First-principles data

DFT (r2SCAN) predicts that a Zn atom (bonded to 4 O; 3.19 Å from the defect) at an O vacancy (charge +2; the missing O was bonded to 1 In, 1 Ga and 1 Zn; nearest metals Zn at 2.3 Å, In at 2.6 Å, Ga at 2.7 Å, Zn at 3.2 Å and In at 3.4 Å) in amorphous InGaZnO4 (remark: not checked against measurements; a learned potential made the glass; without the cell's charged background, about 0.2 eV higher per unit of positive charge; with the core hole its sign may differ) has a Zn 1s XPS binding energy shift (initial-state approximation) referenced to the mean of all Zn sites in the defect-free film of -0.01 eV and an initial-state ΔBE(Zn 1s) vs. the same atom without the defect of 0.03 eV.